Compound; Theory; Remark; Result
surface dissociation step NiCl2* + * → NiCl* + Cl* on Ni/Si-terminated NiSi(111); harmonic transition-state theory on optB88-vdW//rev-vdW-DF2; "the same calculation in rev-vdW-DF2 missed its lab check on barriers; it probably has a faster way to split"; "log₁₀ of the forward rate constant kf (s⁻¹) at 200 °C 10.3; log₁₀ of the forward rate constant kf (s⁻¹) at 300 °C 10.7; log₁₀ of the forward rate constant kf (s⁻¹) at 400 °C 11.0; log10 of the reverse rate coefficient in s⁻¹ per surface site at 300 °C, for unit coverages of the reacting species 4.0; log10 of the reactive sticking coefficient at 300 °C 0.0"
SiH3* → SiH2* + H* on the Si-terminated Mo5Si3(110) surface; harmonic transition-state theory on r2SCAN+rVV10//rev-vdW-DF2; the same calculation in rev-vdW-DF2 missed its lab check on barriers; "log₁₀ of the forward rate constant kf (s⁻¹) at 200 °C 7.1; log₁₀ of the forward rate constant kf (s⁻¹) at 300 °C 8.1; log₁₀ of the forward rate constant kf (s⁻¹) at 400 °C 8.8; log10 of the reverse rate coefficient in s⁻¹ per surface site at 300 °C, for unit coverages of the reacting species 7.6"
elementary step Ir(CH2CHCH2)3* + H* → Ir(CH2CHCH2)2* + CH3CHCH2* on Ir(111); harmonic transition-state theory on RPBE//rev-vdW-DF2; only an estimate, as no saddle converged; "log10 of the forward rate constant in s⁻¹ at 200 °C, per site at unit coverages 4.5; log10 of the forward rate constant in s⁻¹ at 300 °C, per site at unit coverages 6.0; log10 of the forward rate constant in s⁻¹ at 400 °C, per site at unit coverages 7.0; log10 of the reverse rate coefficient in s⁻¹ per surface site at 300 °C, for unit coverages of the reacting species -10.4"
the reaction SiF4* → SiF3* + F* on Si-terminated NiSi2(111); harmonic transition-state theory on RPBE//rev-vdW-DF2; -; "log₁₀ of the forward rate constant kf (s⁻¹) at 200 °C -1.5; log₁₀ of the forward rate constant kf (s⁻¹) at 300 °C 0.8; log₁₀ of the forward rate constant kf (s⁻¹) at 400 °C 2.4; log10 of the reverse rate coefficient in s⁻¹ per surface site at 300 °C, for unit coverages of the reacting species -2.7; log10 of the reactive sticking coefficient at 300 °C -15.1"